Mg4 Se5 Zn1 (R3m)
functional: LDA
formation energy from the elements: -1.06 eV/atom

Cs2Cd2F4BrCl (I4mm)
functional: SevenNet-0 (machine-learned potential)
C44: 7.99 GPa
Hill-averaged Poisson ratio: 0.323
longitudinal sound speed in the polycrystalline material: 3.033 km s⁻¹
isotropic aggregate VS: 1.550 km s⁻¹
ΘD (elastic): 171.5 K

Al1 Co2 Ge2 (P-3m1), -1% biaxial strain in the (0001) plane
functional: HSE06
density of electronic states g(E) within roughly 0.2 eV on either side of the Fermi level: 0.249 states/eV per atom
strain energy: 1.846 meV/atom
mean biaxial stress (tension positive): -2.529 GPa

Li3SbS4 (P-43m)
functional: PBEsol
mean atomic volume: 21.2 A^3/atom

Hf2PtS6 (P-3m1), +1% uniaxial strain along [11-20]
functional: HSE06+D3
computed energy gap: 1.53 eV

Nb1 S1 Se3 W1 (P3m1), +0.8% biaxial strain in the (0001) plane
functional: BEEF-vdW
mean atomic volume: 22.6 A^3/atom

Mo1 Se3 Te1 Zr1 (P3m1)
functional: LDA
density of electronic states g(E) within roughly 0.2 eV on either side of the Fermi level: 0.413 states/eV per atom

CuSbTe (Pmn21), on the lattice of NiSbTe
functional: r²SCAN
λep: 0.661
electron mean free path at 300 K: 6.081 nm